Hf3TiRh4Ge4 (space group Pm) was studied in r2SCAN, where its mean distance from the Ge site to its 9 nearest neighbours equals 2.658 Å. Within r2SCAN, Pd8Ge2Bi (space group C2/m) is found to have a mean distance from the Ge site to its 9 nearest neighbours of 2.555 Å.